First-principles data

With r²SCAN, we obtain for Pb4Zn3Te7 (No. 160) (remark: doubtful: it includes the strain energy of another functional's geometry) a formation energy of -0.34 eV per atom.

Calculations on Hf4MoIr3 (No. 139) with PET-OMat-S (machine-learned potential) yield a formation energy of -0.82 eV per atom.

With r²SCAN, we obtain for MnAl2HfO6 (No. 146) (remark: not the ground state) a formation energy of -3.10 eV per atom.

With PET-OMat-S (machine-learned potential), we obtain for CoPt6Ni5 (No. 65) a formation energy of -0.10 eV per atom.

With PET-MAD-S 1.6+D3(BJ) (machine-learned potential), we obtain for CsTlCu2Br4 (No. 23) a formation energy of -1.01 eV per atom.

Calculations on Ti3Si2O (C2/m) with LDA (remark: doubtful: it includes the strain energy of another functional's geometry) yield a formation energy of -1.23 eV per atom.

With PET-MAD-S 1.6 (machine-learned potential), we obtain for TaRuCu3Pt (No. 9) a formation energy of -0.11 eV per atom.

Calculations on MgCuInTe3 (Cm) with PBEsol yield a formation energy of -0.40 eV per atom.

With LDA, we obtain for Sc2S2Te (No. 71) (remark: doubtful: it includes the strain energy of another functional's geometry) a formation energy of -1.78 eV per atom.

Calculations on Zr3Ru3Si2Ge (No. 190) with BEEF-vdW (remark: doubtful: it includes the strain energy of another functional's geometry) yield a formation energy of -0.89 eV per atom.

With SevenNet-0+D3(BJ) (machine-learned potential), we obtain for C26H10N4S4 (No. 2) a formation energy of 0.11 eV per atom.

With PBEsol, we obtain for Mg2Hg6S5Se3 (No. 156) a formation energy of -0.46 eV per atom.